First-principles data

With DFT-PBEsol, we obtain for a (11-20) thin film of RuCu (≈8 Å thick, Ru → Mn substitution at the outermost Ru sites) a D(E) averaged from about 0.2 eV below to about 0.2 eV above E_F of 0.960 states/eV per atom, a spin polarization near the Fermi level of 24.45 % and a max. atomic spin moment m_s of 3.764 μ_B. Calculations on Ni7Zn3 (C2/m) with DFT-PBEsol yield an average volume per atom of 11.0 Å³ per atom. Calculations on the (100) surface of Al5As3Sb2 (Imm2) (8.3 Å film) with DFT-HSE06 yield a nearest-neighbor distance averaged over all atoms of 2.481 Å, an extent of the slab's atomic coordinates along the surface normal of 7.093 Å and a minimum interatomic distance of 2.427 Å. Calculations on BaSrCo4O6 (C2/m) with DFT-HSE06 yield an average volume per atom of 14.0 Å³ per atom. With DFT-PBEsol, we obtain for the (10-10) surface plane of FeAl6Si2 (P-62m) (5.8 Å thin film) an E_surf of 1.11 J m⁻². Calculations on the (001) surface plane of AgCuF3 (Pnma) (11.0 Å thin film) with PBEsol+DMFT yield a max. long-lived d moment (PM state) of 0.964 μ_B and a maximum instantaneous local moment of a d shell of 0.984 μ_B. With GAM, we obtain for the (110) surface plane of IrGeP (Pmn21) (10.1 Å thin film) a WF of 4.66 eV. With rev-vdW-DF2, we obtain for the (110) surface plane of ScZrRuGa (P4mm) (4.6 Å thin film) (remark: doubtful: it includes the strain energy of another functional's geometry) an E_surf of 1.76 J m⁻². With DFT-r2SCAN, we obtain for neutral Ru_Ir in Mo5RuIrAl (Pmm2) (32-atom host supercell) a D(E) averaged from about 0.4 eV below to about 0.4 eV above E_F of 0.611 states/eV per atom. With DFT-r2SCAN, we obtain for Hf4Rh3Zn (I4/mmm) a D(E) averaged from about 0.4 eV below to about 0.4 eV above E_F of 0.630 states/eV per atom. Calculations on an atomically thin sheet of Zr4SnSe10 (C2/m) (layer count 1) with rVV10 yield an enthalpy of formation of -0.99 eV atom⁻¹. Calculations on Sn substituting for V in MnBiVO5 (P-1) (1 in 4) with PBEsol+DMFT yield a max. long-lived d moment (PM state) of 4.822 μ_B and a maximum instantaneous local moment of a d shell of 4.841 μ_B.